Calculated properties

| crystal | system | theory | remark | result |
|---|---|---|---|---|
| slab model of the tetragonal ZrO2 (110) surface (P42/nmc, free-standing, 6 cation layers) | indexed on a 3.6 × 3.6 × 5.2 Å cell, with 2 NH3 taken up on each face per 26 Å² cell | HSE06 on r²SCAN+rVV10 geometries | not checked against measurements; it may have no barrier to the lower form; only metastable | γ_surf (mean of both faces, relative to the crystal and free NH3 at 0 K) 0.98 J/m^2; excess energy over the bulk monoclinic (P21/c) polymorph and free NH3 molecules at 0 K 364.4 meV per cation; [E(slab + n NH3) − E(bare slab) − n E(NH3)]/n -0.666 eV |
| freestanding HfO2 membrane with (010) faces and 6 cation layers, derived from the polar oIII polymorph (Pca2_1) | polar axis c, with 2 NH3 taken up on each face per 26 Å² cell | LDA on r²SCAN+rVV10 geometries | not checked against measurements | γ_surf (mean of both faces, relative to the crystal and free NH3 at 0 K) 0.21 J/m^2; excess energy over the bulk monoclinic (P21/c) polymorph and free NH3 molecules at 0 K 107.4 meV per cation; energy of the parent bulk crystal relative to the bulk monoclinic (P21/c) phase 48.6 meV per cation; [E(slab + n NH3) − E(bare slab) − n E(NH3)]/n -1.574 eV |